Crystal & Space group & Case & Functional & Remark & Result \\
\hline
Au4Al & Cmmm & (010) surface, 9.7 Å film & r²SCAN & doubtful & work function Φ 4.98 eV \\
orthorhombic AgSbS & Pnma & - & PET-MAD-S 1.6 (machine-learned potential) & - & bulk modulus K 43 GPa \\